formula & case & method & remark & work function Φ of the uncoated substrate [eV] \\
\hline
unmodified aluminum (111) & ordered monolayer of the alcohol C18H38O (R-OH → RO* + ½ H2, R = octadecyl), surface density 4.84 molecules per nm², 1 in each cell & optB88-vdW on rev-vdW-DF2 geometries & not checked against measurements; noisy by about 0.05 eV & 4.26 \\